r²SCAN-L gives a neutral Ag vacancy defect (site 1 of 5) in MgAg12Sn3 [#123] (32-atom supercell, elemental reference states) (remark: doubtful: it includes the strain energy of another functional's geometry) a formation energy of 0.9 eV.

r²SCAN+D3(BJ) predicts that a 2D sheet of WSnS4 [#12] (2 layers thick) has a calculated band gap of 0.0 eV.

HSE gives a (001)-oriented film of IrBiO4 (thickness ≈ 7 Å, indices referred to the ordered cell) a density of states within about 0.2 eV of the Fermi level of 0.294 states/eV per atom.

r²SCAN+rVV10 predicts that YbOs2Si2 [#139] has a density of states within about 0.4 eV of the Fermi level of 0.425 states/eV per atom.

MS2 predicts that a neutral P vacancy defect in Cs2Al2P2O9 [#2] (45-atom supercell, elemental reference states) (remark: doubtful: it includes the strain energy of another functional's geometry) has a formation energy of 11.9 eV.

r²SCAN+SOC gives the (1 0 0) Hf2PtAu surface [#11] (10.2 Å thick layer) a work function of 3.9 eV.

r²SCAN+SOC gives a neutral Y vacancy defect (12-fold site) in Y6RuSb2 [#189] (supercell of 27 atoms) a density of states within about 0.4 eV of the Fermi level of 0.860 states/eV per atom.

r²SCAN+D3(BJ)-ATM gives a 2D sheet of In2S3 [#55] (1 monolayer) an ionization energy of 6.8 eV.